Simulation summary

| Formula | Space group | System | Functional | Result |
|---|---|---|---|---|
| orthorhombic NH4NaSO4·2H2O | P2_12_12_1, orthorhombic | (101)-oriented surface, terminated by H (out of H5NaO2), with H (out of HO), N, H, H2O, O (out of HO), H4NaO2 (out of H5NaO2) and O beneath, from the bulk band edges | HSE06 hybrid DFT | ionization energy 7.2 eV |
| Zr(Se1−xOx)2 (x = 0.076) | P-3m1, trigonal | randomly mixed alloy | r²SCAN+rVV10 | mean nearest neighbour distances (Zr–Se) 2.69 Å; mean nearest neighbour distances (Zr–O) 2.12 Å |